Simulation summary

Crystal  Space group  Method  Result
InGaSe3  Cc, monoclinic  HSE  highest Γ-point phonon frequency of the simulation cell 281.4 cm⁻¹
ScAgS2  P-421m  HSE  highest Γ-point phonon frequency of the simulation cell 312.5 cm⁻¹
Au3AsSe4  I-42m  MACE-MPA-0 (machine-learned potential)  highest Γ-point phonon frequency of the simulation cell 174.7 cm⁻¹
Li2CdSnSe4  I-42m, tetragonal  GGA-PBEsol  highest Γ-point phonon frequency of the simulation cell 358.3 cm⁻¹
wurtzite magnesium selenide  -  r²SCAN  highest Γ-point phonon frequency of the simulation cell 308.9 cm⁻¹
MgZnSeS  Cc  GGA-PBEsol  highest Γ-point phonon frequency of the simulation cell 341.9 cm⁻¹; ΔE_mix vs. I-42d MgZnSe2 and I-42d MgZnS2 3.721 meV atom⁻¹
LiGaSTe  Cc  r²SCAN  highest Γ-point phonon frequency of the simulation cell 366.8 cm⁻¹
Rh2GaSi2  C2/m, monoclinic  PET-MAD-S 1.6 (machine-learned potential)  highest Γ-point phonon frequency of the simulation cell 394.9 cm⁻¹
cadmium orthosilicate  Pbam, orthorhombic  HISS  highest Γ-point phonon frequency of the simulation cell 837.2 cm⁻¹
In2AlGaN3As  Cm, monoclinic  PET-OMat-S (machine-learned potential)  highest Γ-point phonon frequency of the simulation cell 590.0 cm⁻¹
Na2In4ICl5  C2/m, monoclinic  GGA-PBEsol  highest Γ-point phonon frequency of the simulation cell 166.1 cm⁻¹
Pt2SnPb  P-6m2, hexagonal  MACE-MPA-0 (machine-learned potential)  highest Γ-point phonon frequency of the simulation cell 161.3 cm⁻¹; ΔE_mix vs. P63/mmc PtSn and P63/mmc PtPb 8.790 meV atom⁻¹